At the hybrid DFT (HSE06) level, TiMo$_{5}$ in P4/mmm shows a mean density of states in a window of roughly ±0.2 eV centred on E$_{F}$ of 0.393 states/eV per atom.

According to DFT (r2SCAN), Ba$_{3}$SrAsBiO in Imm2 has a cell volume per atom of 34.1 Å³/atom.

At the HSE06+D3 level, orthorhombic silicon(IV) sulfide shows a calculated energy gap of 4.04 eV.

At the DFT (r2SCAN) level, aluminium monoxycarbide (Al$_{2}$CO) in P$\bar{4}$m2 shows a direction-averaged hole mass m$_{h}$ (harmonic mean) of 0.698 mₑ, a polycrystalline shear modulus in the Voigt-Reuss-Hill approximation of 104.7 GPa, a polycrystalline Young's modulus (Hill) of 259.2 GPa, a c$_{11}$ of 353.6 GPa and a c$_{12}$ of 71.83 GPa.